DFT results

monoclinic La3Au2Sn2 [C2/m] was studied in r²SCAN, where its electronic density of states at the Fermi level N(EF) equals 0.79 per eV per atom.

tetragonal YIr2Ga2 [P4/nmm] was studied in r²SCAN, where its electronic density of states at the Fermi level N(EF) equals 0.40 per eV per atom.

orthorhombic Ho6Co2Ga [Immm] was studied in r²SCAN, where its electronic density of states at the Fermi level N(EF) equals 0.66 per eV per atom.

Within r²SCAN, monoclinic Rh4GeSb3 [Pm] is found to have an electronic density of states at the Fermi level N(EF) of 0.38 per eV per atom.

Within r²SCAN, orthorhombic TmPdGa [Pnma] is found to have an electronic density of states at the Fermi level N(EF) of 0.51 per eV per atom.

rhombohedral La6CoRh2Au [R3] was studied in r²SCAN, where its electronic density of states at the Fermi level N(EF) equals 0.86 per eV per atom.

Within r²SCAN, tetragonal TaZn2Ga [P4/mmm] is found to have an electronic density of states at the Fermi level N(EF) of 0.18 per eV per atom.

orthorhombic Sr6Ag5Sn [Cmmm] was studied in r²SCAN, where its electronic density of states at the Fermi level N(EF) equals 0.60 per eV per atom.